{"formula": "PtAg₄", "sg": "C2/m, no. 12", "xc": "r²SCAN", "volume [Å³ per atom]": 17}
{"formula": "Mn₃Ni₂Pt₃", "sg": "Immm, no. 71", "xc": "r²SCAN", "B0 [GPa]": 187}
{"formula": "Tl2ZnGeTe4", "sg": "I-42m", "xc": "r2SCAN+rVV10", "occupied Ge 4s band centre relative to the VBM [eV]": -9.28, "germanium 4p occupation number per atom": 2.5, "tellurium 5s occupation number per atom": 1.8, "occupied Te 5s band centre relative to the VBM [eV]": -10.82, "tellurium 5p occupation number per atom": 4.4, "occupied Te 5p band centre relative to the VBM [eV]": -2.23}
{"formula": "SrY₂Se₄", "sg": "Cmcm, no. 63", "xc": "r2SCAN+rVV10", "density-of-states mass of conduction electrons [m_e]": 0.64, "effective density of states at the conduction band edge at room temperature [cm⁻³]": 1.3e+19, "energy separation between the two lowest conduction bands [eV]": 0.07, "hole effective mass mp* [m_e]": 0.84, "mh* (DOS) [m_e]": 1.1, "effective density of states at the valence band edge at room temperature [cm⁻³]": 2.9e+19}
{"formula": "Y₂ScMg₈", "sg": "C2/m, no. 12", "xc": "r²SCAN", "colour parameter L*": 83, "CIELAB a* (+ red, − green)": 2, "CIE 1976 b* coordinate": 0.00, "CIELAB chroma C*": 2}
{"formula": "vacancy-ordered double perovskite Cs₂PdI₆", "xc": "r2SCAN+rVV10", "closest Pd–I contact distance [angstrom]": 2.71, "closest Cs–I contact distance [angstrom]": 3.99}
{"formula": "CuGeON", "sg": "Pmc2₁, no. 26", "xc": "r²SCAN", "average net Bader charge per Cu atom [e]": 0.51, "average net Bader charge per Ge atom [e]": 2.32, "average net Bader charge per O atom [e]": -1.30, "average net Bader charge per N atom [e]": -1.52}
{"formula": "Sr3AlP3", "sg": "Pnma", "xc": "r2SCAN+rVV10", "CBM effective mass [m_e]": 0.40}